An O atom (bonded to 2 In and 1 Zn at 1.90 to 2.13 Å) in a-InGaZnO4 model prepared by cooling at 3 K/ps (melt-quench model no. 1, without defects) was studied in LAK on r2SCAN geometries (remark: such values missed their lab check; a learned potential made the glass), where its ¹⁷O C_Q equals 5.70 MHz.